First-principles data

Task: estimate the PBEsol result for orthorhombic distrontium silicide(010) surface (space group Pnma) (film 7.7 angstroms in thickness) (remark: doubtful: it includes the strain energy of another functional's geometry).
Answer: specific surface energy 0.68 J m⁻²